First-principles data

trigonal ordered AlTe0.25Se0.5S0.25 (#156) / DFT-LDA / electron effective mass: 0.60 electron masses